Simulation summary

| formula | symmetry | case | expt. | method | remark | result |
|---|---|---|---|---|---|---|
| BaRh2In9 | P6/mmm | Hg(In) (10-fold site), 1 in 18 | - | PET-OMat-S (machine-learned potential) | - | substitution energy 0.06 eV |
| HfZr3N4 | P4/mmm | F(N) (next to 6 Zr), 1 in 16 | - | r²SCAN | - | lattice parameter along the a axis 3.241 Å; length of lattice vector c 9.187 Å; average bond length at the dopant site (6 nearest neighbors) 2.445 Å; lattice volume change on a per-atom basis 1.016 % |
| InAl3Sb3As | P1 | - | - | HSE06 | - | calculated band gap Eg 1.36 eV |
| ScHf2NiCu2Al3 | Amm2 | (010) surface, 11.1 Å film | - | HSE06 | doubtful: it includes the strain energy of another functional's geometry | surface energy per unit area 2.20 J m-2 |
| UReB4 | Cmmm | Hf(U), 1 in 4 | - | HSE06 | - | N(E) within ~0.4 eV of EF 0.300 states/eV per atom |
| Y3Co2Al9 | Immm | neutral Al vacancy (10-fold site), 28-atom cell | - | r²SCAN | - | N(E) within ~0.4 eV of EF 0.462 states/eV per atom |
| VSe | Cmcm | - | - | HSE06 | - | calculated largest eigenvalue gap in the neighborhood of the Fermi level 2.452 eV; calculated gap between the highest occupied and lowest unoccupied levels 2.452 eV; largest on-site spin moment 2.563 μ_B |
| Na2TlNbO4 | I-42m | - | - | TM | - | onset of the high-absorption region (α ≥ 10/μm) 3.568 eV; reflectivity at 589 nm 13.93 %; RI at 589 nm 2.191; extinction coefficient k at 589 nm 0.000; RI at 193 nm 2.130; extinction coefficient k at 193 nm 1.240 |
| La2YRhPd2Sn3 | - | (010) film, about 13 Å thick ({10-10} on the underlying hexagonal axes), with Lu for the outermost La | - | PBEsol | - | average distance from each atom to its closest neighbor 2.782 Å; separation of the outermost nuclei along the surface normal 11.03 Å; distance from a substituted site to the nearest host atom in the film 2.678 Å |
| Sc5SeS5 | C2/m | (100) surface, 10.9 Å film | - | v2-sregTM | - | N(E) within ~0.2 eV of EF 0.469 states/eV per atom |
| Cd2HgTe3 | - | (100) film, about 14 Å thick ({11-20} on the underlying hexagonal axes), with Se for the outermost Te | - | PBEsol | - | average distance from each atom to its closest neighbor 2.700 Å; separation of the outermost nuclei along the surface normal 11.40 Å; distance from a substituted site to the nearest host atom in the film 2.579 Å |
| Co5Ni4CuAg2 | Cm | - | - | BEEF-vdW | - | N(E) within ~0.4 eV of EF 1.069 states/eV per atom; electron spin polarization in an energy window around EF -69.43 %; largest on-site spin moment 1.715 μ_B |
| Co4Pt5Ni4 | I4/m | (100) facet, 9.4 Å film | - | r²SCAN | - | surface energy per unit area 2.45 J m-2 |
| NiSn2 | I4/mcm | - | - | BEEF-vdW | - | N(E) within ~0.4 eV of EF 0.464 states/eV per atom |
| LaMnTiGe2 | I-4m2 | - | - | PBEsol | - | N(E) within ~0.2 eV of EF 0.598 states/eV per atom; electron spin polarization in an energy window around EF -43.29 %; largest on-site spin moment 2.238 μ_B |
| ScMo3Fe8 | P3m1 | neutral Mo vacancy (next to 12 Fe and 4 Mo), 36-atom cell, from the pure elements | - | r²SCAN | doubtful | ΔEf 3.34 eV |
| HfZrSi2 | P4/mmm | - | - | PBEsol | - | mean atomic volume 18.8 Å^3/atom |
| IrN2 | P21/c | (001) surface, 9.3 Å film | - | r²SCAN | - | average distance from each atom to its closest neighbor 1.525 Å; vertical distance between the film's topmost and bottommost nuclei 8.334 Å; shortest interatomic distance d_min 1.259 Å |
| Ba2YPdO6 | Fm-3m | Sc(Y), 1 in 4 | - | MACE-MPA-0 (machine-learned potential) | - | substitution energy 0.10 eV |
| CuCo2As2O8 | P-1 | (001) surface, 6.2 Å film | - | HISS | - | net spin moment 0.54 μB/atom |
| Ge4SSe3 | Pm | I(S) (site 1 of 2), 1 in 4 | - | mBEEF | doubtful: it includes the strain energy of another functional's geometry | substitution energy 1.39 eV |
| Ni2Cu | C2/c | (100) facet, 9.5 Å film | - | PBEsol+DMFT | - | max. long-lived d moment (PM state) 0.793 μ_B; maximum instantaneous local moment of a d shell 1.032 μ_B; quasiparticle mass renormalisation 5.830 |
| ZnTe | Pmmn | (010) surface, 19.8 Å film | ZnTe (F-43m): electron affinity = 3.5 eV (approximate value) | PBEsol | - | conduction band minimum below the vacuum level 3.61 eV |
| scandium monotelluride | P6_3/mmc | W(Sc), 6.25% W | - | r²SCAN | - | lattice parameter along the a axis 4.084 Å; length of lattice vector c 13.92 Å; lattice volume change on a per-atom basis -1.389 % |
| potassium lanthanum sulfide | R-3m | Y(La), 1 in 7 | - | HSE06 | - | substitution energy 0.12 eV |
| Sc8SeS5 | Immm | - | - | PBEsol | - | mean atomic volume 18.9 Å^3/atom |
| MgCu2Zn4 | R-3m | (10-11) facet, 10.8 Å film | - | r²SCAN | doubtful: the cells may differ in a second way, such as a distortion that only some of them made, so their differences needn't come from the stated change | average distance from each atom to its closest neighbor 2.518 Å; vertical distance between the film's topmost and bottommost nuclei 9.707 Å; shortest interatomic distance d_min 2.465 Å |
| Ag2CdSiSeTe3 | Cm | (010) facet, 13.1 Å film | - | r²SCAN | - | surface energy per unit area 0.37 J m-2 |
| Ge2S3Se | Cm | P substituting for S (site 2 of 3), 8.33% P | - | r2SCAN+D3(BJ) | - | net spin magnetization integrated over the cell 1 μ_B; largest on-site spin moment 0.461 μ_B |
| Tl2PdClBr3 | Amm2 | - | - | SCAN | doubtful | calculated largest eigenvalue gap in the neighborhood of the Fermi level 1.095 eV |
| orthorhombic-I ZrO2 | Pbca | (010) surface, 5.0 Å film | ZrO2 (phase not stated): electron affinity = 2.07 eV | r²SCAN | - | conduction band minimum below the vacuum level 3.32 eV |
| Ti2Pt2GaSb | I-42d | (110) facet, 10.7 Å film | - | HSE06 | - | conduction band minimum below the vacuum level 4.06 eV |